Calculated properties

formula & symmetry & system & theory & remark & result \\
\hline
ZnO & - & Cu atom occupying a Zn lattice site, charge state +1, 2 unpaired electrons, free-carrier scattering neglected, defect concentration 1 × 10²⁰ cm⁻³ & HSE06 (partly with r²SCAN force constants) + T-matrix and Boltzmann transport & the same calculation in r2SCAN missed its lab check on dopants that give free carriers; the defect's scattering is probably a little low; leaves out scattering by the defect's spin or reorientation; the change in the bonds probably reaches beyond the atoms calculated; from a small supercell, whose images affect the defect strongly; the longest shear waves are probably too slow & mean phonon-defect scattering rate at 0.5 THz (force-constant perturbation only) 0.11 ns⁻¹; mean phonon-defect scattering rate at 1 THz (force-constant perturbation only) 1.7 ns⁻¹ \\
β-Ga$_2$O$_3$ & C2/m, no. 12 & W atom occupying a Ga lattice site, octahedrally coordinated Ga site, +2 charge state, 1 unpaired electron, free-carrier scattering excluded, defect density 1×10²⁰ /cm³ & HSE06 (partly with r²SCAN force constants) + T-matrix and Boltzmann transport & the same calculation in r2SCAN missed its lab check on dopants that give free carriers; the defect's scattering is probably a little low; leaves out scattering by the defect's spin or reorientation & mean phonon-defect scattering rate at 1.5 THz (force-constant perturbation only) 1.7 ns⁻¹; mean phonon-defect scattering rate at 2 THz (force-constant perturbation only) 13 ns⁻¹; mean phonon-defect scattering rate at 3 THz (force-constant perturbation only) 85 ns⁻¹; mean phonon-defect scattering rate at 4 THz (force-constant perturbation only) 71 ns⁻¹; mean phonon-defect scattering rate at 6 THz (force-constant perturbation only) 67 ns⁻¹ \\
GaInZnO$_4$ & R3m, no. 160 & As atom occupying a Ga lattice site, modeled as ordered, q = +2 defects at 1E20/cm³, no phonon scattering by electrons or holes & r²SCAN + T-matrix and Boltzmann transport & this method missed its lab check on dopants that give free carriers; the defect's scattering is probably a little low; the real, disordered material conducts heat much less well & mean phonon-defect scattering rate at 0.5 THz (force-constant perturbation only) 0.0079 ns⁻¹ \\